Calculated properties

bare monoclinic HfO2(001), surface Hf atom (bonded to 4 O, and to Cl of the adsorbate; 0.5 Å below the adsorbate-free surface's top heavy atom) beside reacted MoO2Cl2 (split into ClMoO2 (on Hf and O) and Cl (on Hf)), coverage 0.95 per nm² / HSE06 ΔSCF on r²SCAN+rVV10 geometries (remark: its lab check passed, but had no case like this; the surface is metastable, as it has a lower form; its calibration, in a metal, may not carry over; other products may be lower; less sure for a transition metal in a compound) / core-level Hf 4f7/2 binding energy (from the vacuum level of the adsorbate-free surface, calibrated to one measured line): 22.29 eV